Sr2Pd3ZnAl2Ga2 in I212121 | DFT-LDA | density of states within about 0.4 eV of the Fermi energy: 0.535 states/eV per atom